According to PBE, cubic GeSn7 (P-43m, no. 215) has a density of electronic states g(E) within roughly 0.4 eV on either side of the Fermi level of 0.119 states/eV per atom, a polycrystalline shear modulus in the Voigt-Reuss-Hill approximation of 21.41 GPa, a VRH-averaged elastic modulus E of 54.02 GPa, an enthalpy of mixing ΔH_mix with respect to pure Fd-3m germanium and Fd-3m tin of 20.75 meV atom⁻¹, a VRH Poisson's ratio of 0.262 and an empirical-model Hv of 3.233 GPa.

According to PET-OMAD-S (machine-learned potential), orthorhombic GeSSeSn (Pmc21, no. 26) (remark: doubtful: it includes the strain energy of another functional's geometry) has a formation energy of -0.35 eV per atom.